Computed values

Zn2Hg3Te5 (I-4m2) by SevenNet-l3i5 (machine-learned potential) -> G_VRH 14.39 GPa, Hill-averaged Young's modulus 38.22 GPa, second-order elastic constant C11 61.42 GPa, second-order elastic constant C12 18.06 GPa, second-order elastic constant C13 31.72 GPa, second-order elastic constant C33 48.33 GPa
LiCuGa₂Se₄ (I4̄) by SevenNet-0 (machine-learned potential) -> E_f -0.70 eV atom⁻¹
Sc₂AlN₃ (I4/mmm), under 3 GPa by DFT-HSE06 -> atomic volume 10.3 A^3/atom
Cs₂BaMg₂S₄ (C2/m) by DFT-PBEsol -> lowest zone-centre optic mode frequency (negative when imaginary) 37.85 1/cm, ⟨ε∞⟩ 4.066, directionally averaged long-wavelength refractive index 2.017
Hf₃TiGe₂ (Fmm2) by DFT-PBEsol -> lowest zone-centre optic mode frequency (negative when imaginary) 95.20 1/cm
ZnHg₄S₄Te (I4̄) by MACE-MPA-0 (machine-learned potential) -> atomic volume 27.2 A^3/atom
SrZn₂InGa (I4mm) by PET-MAD-S 1.6 (machine-learned potential) -> E_f -0.39 eV atom⁻¹
Ga₅AlAs₄Bi₂ (P3m1) by CAM-B3LYP+SOC (remark: doubtful: the cell isn't fully relaxed) -> atomic volume 25.7 A^3/atom
zinc-blende MgSe (F4̄3m), under 0.5 GPa by DFT-HSE06 -> calculated band gap Eg 3.70 eV [measured: MgSe (zinc blende, F-43m) at ambient pressure: band gap = 4.05 eV (300 K)]
NaLiIn₂Te₄ (I4̄) by r2SCAN+D3(BJ) (remark: without LO-TO splitting) -> highest Γ-point phonon frequency 282 1/cm
B-Ta2O5 (C2/c) by DFT-r2SCAN (remark: without LO-TO splitting) -> highest Γ-point phonon frequency 959 1/cm
Pb₃S₂Te (P3̄m1) by DFT-HSE06 -> calculated band gap Eg 0.83 eV
Sc₃BiSeTe₅ (Cm), +2% (100) biaxial strain by r2SCAN+rVV10 -> atomic volume 31.0 A^3/atom
Hf₂Nb₂CN₃ (Pmm2) by PET-OMat-S (machine-learned potential) (remark: without LO-TO splitting) -> highest Γ-point phonon frequency 595 1/cm
CsBeAs (P6₃/mmc) by DFT-HSE06 (remark: doubtful: it includes the strain energy of another functional's geometry) -> E_f -0.39 eV atom⁻¹
Ba₃SrC₈ (C2) by DFT-HSE06 -> calculated Eg (direct) 3.553 eV
PtO₂ (Pa3̄) by DFT-r2SCAN -> atomic volume 9.9 A^3/atom
Ba₃Sr₅Ge₁₆ (Pm) by vdW-DF-C09 -> effective mass of electrons 0.24 m_0
GaAl₃SbAs₃ (P3m1) by GFN1-xTB (tight binding) (remark: without LO-TO splitting) -> highest Γ-point phonon frequency 386 1/cm
Cs₂AuH₅ (I4mm) by DFT-PBEsol -> second-order elastic constant C13 8.91 GPa, second-order elastic constant C33 18.41 GPa, second-order elastic constant C44 5.25 GPa, isotropic Poisson ratio (VRH) 0.311, longitudinal sound velocity vl (polycrystalline) 2.056 km s⁻¹, transverse elastic wave velocity in the polycrystal 1.077 km s⁻¹
Zr₂VFe₃ (R3̄m) by DFT (LDA) (remark: doubtful: it includes the strain energy of another functional's geometry) -> E_f -0.22 eV atom⁻¹
ZrSbSe (Immm) by MACE-MPA-0 (machine-learned potential) (remark: without LO-TO splitting) -> highest Γ-point phonon frequency 218 1/cm
zircon-type ScVO₄ by r2SCAN+D3(BJ)-ATM -> E_f -3.16 eV atom⁻¹
Pd5Si (R32) by DFT-r2SCAN -> ρ_calc 10.76 g cm⁻³, mean distance to the closest neighbouring atom 2.708 Å, a 4.710 Å, cell parameter along the c axis 13.49 Å, mean bond length between the Si site and its 12 nearest neighbours 2.728 Å [measured: Pd5Si (monoclinic, P21): density = 10.76 g/cm³ (calculated from X-ray cell)]
Bi₂N (R3̄m) by r2SCAN+D3(BJ) -> bulk modulus B 66 GPa
La2NiN2 (I4/mmm) by MACE-MPA-0 (machine-learned potential) -> E_f -1.12 eV atom⁻¹
In₂GaAl₂As₅ (R3m), constrained to the In₂GaAl₂P₅ lattice by r2SCAN+D3(BJ)-ATM -> calculated band gap Eg 1.12 eV
K₂Bi₂O₂SSe (P4mm) by DFT-r2SCAN -> directional harmonic mean hole mass ⟨1/mh*⟩⁻¹ 1.062 m_0
GaAl₄Sb₅ (I4̄) by DFT-PBEsol -> directional harmonic mean hole mass ⟨1/mh*⟩⁻¹ 0.149 m_0, G_VRH 29.41 GPa, Hill-averaged Young's modulus 74.54 GPa, second-order elastic constant C11 86.85 GPa, second-order elastic constant C12 33.65 GPa
In₃NAs₂ (I4̄m2) by DFT-PBEsol -> lowest zone-centre optic mode frequency (negative when imaginary) 39.17 1/cm
HfZr₃B₄ (Cm) by optB88-vdW (remark: doubtful: it includes the strain energy of another functional's geometry) -> E_f -0.69 eV atom⁻¹
Mg₂Al₂O₅ (Ima2) by SevenNet-l3i5 (machine-learned potential) -> E_f -2.79 eV atom⁻¹